Pt2Si (I4/mmm), (100) surface, 5.9 Å film; DFT-PBE; WF: 5.08 eV [experiment: Pt2Si (I4/mmm): work function 5.6 eV]
GeSSe, neutral Ge vacancy in a sheet, 48-atom cell; DFT (r2SCAN) (remark: doubtful); WF: 5.65 eV
ScGa2Al3N6 (#12), (010) face, film 4.5 angstroms in thickness; RPBE; WF: 4.50 eV
SrMgCuSb2 (#156), (11-20) face, film 4.4 angstroms in thickness; DFT-PBEsol; WF: 4.03 eV
Nb3VN4 (#187), (11-20) face, film 4.4 angstroms in thickness; DFT-PBE; WF: 3.52 eV
TiIrO4 (Cmmm), (010) surface, 9.7 Å film; DFT-PBEsol; WF: 5.74 eV
PbSiN2 (#156), two-dimensional structure, 2 ML; PBE+D3 (remark: doubtful); WF: 5.83 eV
ordered SiAs0.5P0.5, neutral As-site vacancy (site 3 of 3) in a sheet, simulation box of 36 atoms; DFT-PBE (remark: doubtful); WF: 4.97 eV
orthorhombic Ti3Sn, (001) face, film 7.1 angstroms in thickness; PW91; WF: 3.88 eV
eta-AuSn4 (#68), (001) face, film 6.6 angstroms in thickness; DFT (r2SCAN); WF: 4.17 eV
IrO2 (#205), (110) face, film 5.2 angstroms in thickness; DFT (r2SCAN) (remark: doubtful: the cells may differ in a second way, such as a distortion that only some of them made, so their differences needn't come from the stated change); WF: 5.57 eV
4H-Cu (P63/mmc), (0001) surface, 14.5 Å film; DFT-PBEsol (remark: doubtful: the k-mesh, or the interpolation on it, may be too coarse); WF: 4.96 eV [experiment: Cu (Fm-3m): work function 4.47 eV]
Ta2C, (10-10) slab, thickness ≈ 8 Å, V substituted for the outermost Ta; DFT-PBE; WF: 3.37 eV
L10 NiPt (#123), (110) face, film 5.7 angstroms in thickness; vdW-DF-cx; WF: 5.14 eV
S-phase MgCuAl2, (001) face, film 14.2 angstroms in thickness; DFT-PBE; WF: 4.27 eV
ordered W0.75Mo0.25S0.25Te1.75 (#6), two-dimensional structure, 2 ML; PBE+rVV10L (remark: doubtful); WF: 4.43 eV